Computed values

According to r2SCAN+rVV10, the band of the bend of GeH bonded to three Si (2 modes per cell) at the reacting site after the step SiH3CH3(g) → SiH2CH3* + H* (at neighbouring atoms of two dimers in one row (bare Ge and bare Ge)) on pristine Si(001)(2×1) (A$_{cell}$ = 2.4 nm²) (remark: not checked against measurements; this method's intensities are noisy on Si and Ge, and weak ones by twofold or more; the product may have lower forms) has an I$_{IR}$ per cell (E ⊥ surface) of 0.0 km/mol. According to r2SCAN+rVV10, a free-standing (011) slab of polar orthorhombic (Pca21) Hf$_{0.5}$Zr$_{0.5}$O$_2$ with 8 cation layers (polar along c, Hf and Zr ordered in alternate layers, after adsorption of 5 H$_2$O on each face of the 37 Å² cell) (remark: not checked against measurements) has a mean cation q$_{Bader}$ (cation layer 7 from the +P face) of 2.67 e and a mean cation q$_{Bader}$ (cation layer 8 from the +P face) of 2.69 e. At the r2SCAN-D4//ωB97X-D3(BJ) level, the gas-phase dissociation CHFBrI → CHBrI + F (remark: not checked against measurements) shows a bond cleavage energy at 0 K of 4.40 eV. At the ωB97X-D3(BJ) level, gaseous Zn(allyl)2⁺ (doublet, cation of: bis(allyl)zinc) shows a ZPE of 3.806 eV. According to r2SCAN+rVV10, wz-GaN:Li,Si with 2.08% Li and 4.17% Si as percentages of all cation sites (0 GPa, Ga$_{45}$Si$_2$LiN$_{48}$ quasirandom supercell, single configuration, one polar domain) (remark: not checked against measurements) has an e33 piezoelectric coefficient of 0.80 C/m2, an e31 piezoelectric coefficient of -0.44 C/m2, an e15 piezoelectric coefficient of -0.31 C/m2 and a piezoelectric stress constant e$_{31}$,f of a clamped thin film of -0.63 C/m2. According to HSE, a substitutional As impurity at the N site in beta-trisilicon tetranitride (N site in a shell of 3 Si, mean radius 1.73 Å, charge states +1 and 0 with net moments of 1 μB and 0 μB respectively, the 0 state being metastable) (remark: one charge is never the lowest (negative U); such barriers missed their lab check, and real ones can be far lower) has a classical barrier to electron trapping by the defect in charge state +1, from configuration-coordinate curves of 2.07 eV, a nonradiative electron capture barrier in the Marcus approximation, charge state +1 before capture of 2.25 eV, a classical h⁺ capture barrier (CCD curve crossing, q$_{initial}$ = 0) of 1.01 eV and a non-radiative hole-capture barrier by Marcus theory, starting from charge state 0 of 0.78 eV. At the r2SCAN+rVV10 level, monoclinic (P21/c) HfO2 with Al on 3.12% of the cation sites and Ta on 3.12% of the cation sites (stress-free, one quasi-random Hf30AlTaO64 cell) (remark: not checked against measurements) shows a mean optical dielectric constant of 4.58. According to RPBE on rescaled r2SCAN geometries, a suspended 0.46 nm diameter [100]-oriented nanowire of cubic Al$_3$Sc (scandium trialuminide) [Pm$\bar{3}$m] (4 atoms/cell, cell formula Al$_3$Sc) (remark: not checked against measurements) has a formation energy per atom relative to the parent bulk crystal at 0 K of 1.474 eV per atom and a (E − E$_{bulk}$)/A at 0 K (A the nominal surface area) of 1.56 J m-2. According to HSE06 (partly with r2SCAN force constants) + T-matrix and Boltzmann transport, a substitutional Be impurity at the Zn site in rhombohedral ZnInGaO$_4$ (IGZO) [R3m] (ordered supercell, charge state 0, isotropic average) (remark: the same calculation in r2SCAN missed its lab check; the real, disordered material conducts heat much less well) has a phononic thermal conductivity at room temperature with 1 × 10¹⁷ defects per cubic centimeter of 25.4 W/(m·K), a phonon heat conductivity for 1 × 10¹⁸ defects per cubic centimetre at room temperature of 25.4 W/(m·K), a lattice thermal conductivity (LTC) with 1 × 10^19 defects/cm^3 at room temperature of 25.1 W/(m·K), a κ$_{ph}$ (T = 300 K, N$_{def}$ = 1 × 10²⁰ cm⁻³) of 23.0 W/(m·K) and a 300 K lattice thermal conductivity at a defect density of 1E21 cm-3 of 15.8 W/(m·K). According to RPBE-D3//r2SCAN+rVV10, atomic H adsorbed on α-cristobalite SiO2(101) with 4.9 single silanols per nm² (at an adsorbate coverage of 0.61 per square nanometre) (remark: the same calculation in r2SCAN+rVV10 missed its lab check) has an adsorption energy (negative if bound) of -0.04 eV and an adsorption energy with respect to 1/2 H$_2$(g) of 2.24 eV. According to optB88-vdW//rev-vdW-DF2, Ta(N(CH$_3$)$_2$)5(ad) → Ta(N(CH$_3$)$_2$)4(ad) + N(CH$_3$)$_2$(ad) on TaSi$_2$(10$\bar{1}$2) (Si-terminated) (remark: this method puts whole depositions too far uphill) has a reaction energy at infinite separation of the adsorbed species of -1.83 eV. According to DD-PBE0 on HSE06 geometries, a substitutional Cl impurity at the O site complexed with an O-site vacancy in monoclinic zirconium(IV) oxide (charge -2, spin 1/2, on the O site with 4 Zr at a mean 2.21 Å and the O site with 3 Zr at a mean 2.09 Å, about C1 symmetry, nucleus: Zr with 7 O at 2.05 to 2.40 Å, 5.65 Å from the atom with the most spin) (remark: hardly checked against measurements for such a metal; the orbital term is left out, and may be large; the isotropic part lacks core polarization) has a Zr-91 spin-dipolar hyperfine constant A$_{dip}$ (A∥ = A$_{iso}$ + 2A_dip) of 0.64 MHz. According to LAK on r2SCAN geometries, a Zn atom (bonded to 4 O at 1.93 to 2.14 Å) in non-crystalline In–Ga–Zn oxide with [In]:[Ga]:[Zn] = 5:1:6 (defect-free quenched configuration #3) (remark: such values missed their lab check; a learned potential made the glass) has a ⁶⁷Zn C_Q of -17.4 MHz. According to HSE, C on Al's site next to a vacancy of Al in α-Al2O3 [R-3c] (charge +2, spin 2, about C1 symmetry, nucleus: C with 3 O at 1.28 to 1.29 Å, part of the defect, 6.49 Å from the atom with the most spin) (remark: the ground state is unsure) has a ¹³C isotropic hyperfine parameter a$_{iso}$ of 0.01 MHz, an anisotropic ¹³C HFC A$_{aniso}$ (A∥ = A$_{iso}$ + 2A_aniso) of 0.23 MHz and a Voronoi atomic spin population ρ of 0.000 electrons. According to r2SCAN+rVV10, a polar tetragonal (P4mm) BaTiO$_3$(001) slab between the (001) faces of two short-circuited rhodium electrodes (17 cation planes thick, ending in TiO2, fcc Rh strained to fit the film, abrupt single-domain model, at the interface that the polarization points toward) (remark: not checked against measurements) has a height of the first electrode layer above the film's outermost cations of 1.94 Å, an out-of-plane buckling of the electrode's atomic layer adjacent to the film of 0.00 Å, an area-normalized Bader charge of the adjacent half-electrode of 0.36 e/nm², an average net Bader charge of the outermost O in the film of -1.17 e and a largest outward offset of the film's O from its terminal cation layer of -0.10 Å. At the r²SCAN level, an In atom (bonded to 6 O at 2.06 to 2.40 Å) in amorphous In$_2$O$_3$ (a-In$_2$O$_3$) (defect-free quenched configuration #4) (remark: such values missed their lab check, which had only other elements; a learned potential made the glass; the sign means little, as η is near 1) shows a ¹¹⁵In NMR quadrupolar coupling parameter C_Q of 243 MHz and an EFG asymmetry parameter η of 0.94. According to binary-encounter-Bethe (BEB) theory on Hartree-Fock orbitals with an ωB97M-V threshold, gaseous ScCl3(CO) (name: carbonyltrichloroscandium) (remark: not checked against measurements; Hartree-Fock's electronic state may differ from DFT's) has a total cross section for ionization by electron impact at 100 eV of 14.1 Å², a total cross section for ionization by electron impact at 200 eV of 11.2 Å², a total cross section for ionization by electron impact at 500 eV of 6.61 Å² and a total cross section for ionization by electron impact at 1000 eV of 4.02 Å². At the PBEsol on r2SCAN geometries level, Ti diffusing by the vacancy mechanism in trigonal W$_2$C (tungsten hemicarbide) [P$\bar{3}$1m] (replacing tungsten, with a tungsten-site vacancy as its partner) (remark: not checked against measurements) shows an impurity–vacancy binding energy (positive if attractive) of 0.02 eV. At the r2SCAN with half a core hole level, an O atom (neighbours Ga at 1.86 Å (which has 4 O), Zn at 1.90 Å (4 O), Zn at 1.96 Å (4 O), Zn at 2.09 Å (5 O)) in non-crystalline In–Ga–Zn oxide with [In]:[Ga]:[Zn] = 1:1:4 (sample 1, generated by quenching, no defect introduced, smeared by 1 eV, energy axis anchored to the peak position measured for ZnO) (remark: not checked against measurements; a learned potential made the glass) shows a peak photoabsorption cross section in the single-peaked O K-edge spectrum of 1.43 Mb. At the LDA on r2SCAN+rVV10 geometries level, a ferroelectric Pca2_1 ZrO$_2$(001) film sandwiched between B-terminated ZrB$_2$(0001) electrodes under short-circuit conditions (8-cation-layer monodomain film, abrupt interfaces, AlB$_2$-type ZrB$_2$ electrodes strained to match, cubic fluorite as the polarization reference) (remark: not checked against measurements) shows an internal electric field along the film normal (positive along the polarization) of 0.6 MV/cm. At the PBEsol ΔSCF on HSE06 geometries level, a Si atom (bonded to 3 O at 1.63 to 1.64 Å and 1 Si at 2.55 Å; 1.4 Å from the defect's centre; 4.5 Å into the amorphous SiO2 from the interface) at an O vacancy (charge 0; 5.5 Å into the amorphous SiO2 from the interface) in a stack of SiO$_2$/Si(110) stack (remark: atoms' shifts narrowly missed their lab check; one small model of the interface; the frozen core made Si's shifts 12% too large in test molecules) shows a Si 2p BE shift vs. the same atom without the defect of -0.53 eV, a ΔE$_B$^initial(Si 2p) vs. the same atom without the defect of 0.02 eV and a final-state term of ΔE$_B$(Si 2p) relative to the same atom in the defect-free model of -0.55 eV. At the PBEsol + Boltzmann transport with a constant relaxation time level, CrB-type strontium monogermanide (relaxed using the r2SCAN functional, c the shortest axis and b the longest) (remark: the same calculation in r2SCAN missed its lab check on Hall coefficients for a constant mean free path; so anisotropic that a polycrystal's value can lie far from the mean) shows an ordinary low-field Hall coefficient R$_H$ for B ∥ a at 295 K (negative for electrons) of -6.77 ×10⁻¹⁰ m³/C, an ordinary Hall effect (OHE) coefficient in a weak b-axis magnetic field at 295 K (negative for electrons) of 11.4 ×10⁻¹⁰ m³/C, a low-field ordinary Hall coefficient R$_H$ at 295 K for B ∥ c of -9.16 ×10⁻¹⁰ m³/C and an ordinary Hall effect (OHE) coefficient averaged over orientations at 295 K (weak field, negative for electrons) of -1.51 ×10⁻¹⁰ m³/C. At the HISS level, a substitutional C impurity at the O site in monoclinic hafnium(IV) oxide [P2$_1$/c] (O site in a shell of 4 Hf, mean radius 2.20 Å, charge states +1 and 0 with net moments of 1 μB and 0 μB respectively, the +1 state being metastable) (remark: one charge is never the lowest (negative U); such values missed their lab check) shows a photoluminescence linewidth at 0 K for recombination of a conduction-band electron with the defect in charge state +1 of 0.54 eV. At the CCSD(T) with measured sublimation enthalpies level, the reaction Ru(C6H6)(chd)(g) + 12 NH3(g) → Ru(s) + 12 HCN(g) + 19 H2(g) (chd: 1,3-cyclohexadiene) shows an enthalpy change of the reaction at 298 K of 19.44 eV.